DFT results

inward O diffusion at stepped Rh(211), most weakly bound O adatom at a coverage of 5.6 atoms/nm² (4 per cell), the rest remaining adsorbed, from its most stable surface site to its most stable subsurface site within 2.15 Å of the surface | BEEF-vdW + harmonic transition-state theory on rescaled rev-vdW-DF2 geometries and vibrations (remark: not checked against measurements) | rate constant at 200 °C expressed as log₁₀(k/s⁻¹): -11.8 | rate constant at 300 °C expressed as log₁₀(k/s⁻¹): -7.5 | rate constant at 400 °C expressed as log₁₀(k/s⁻¹): -4.5